Calculated properties

SCAN predicts that Sc3CoCd (P63/mmc) has a computed E$_g$ of 0.00 eV.

AM05 predicts that VIrRhCo (Pmmm) (at 2 GPa) has an electronic density of states near the Fermi level (within about 0.2 eV) of 0.613 states/eV per atom and a mean Fermi speed of 4.140 10⁵ m/s.

PET-OMat-S (machine-learned potential) predicts that rhombohedral GaAl$_4$N$_2$P$_3$ (R3m) has an atomic volume of 16.7 Å³ per atom.

PBEsol predicts that In3CuO (P4/mbm) has a second-order elastic constant C$_{11}$ of 42.05 GPa, a second-order elastic constant C$_{12}$ of 92.64 GPa, a second-order elastic constant C$_{13}$ of 53.17 GPa, a second-order elastic constant C$_{33}$ of 96.40 GPa and a second-order elastic constant C$_{44}$ of -12.45 GPa.